First-principles data

## tetragonal CeOsSi in P4/nmm
r2SCAN results
imaginary part of the interband dielectric function at 3 eV: 15
imaginary part of the interband dielectric function at 5 eV: 11

## cubic VCoRuZn in F-43m
r2SCAN results
imaginary part of the interband dielectric function at 3 eV: 25
imaginary part of the interband dielectric function at 5 eV: 8.7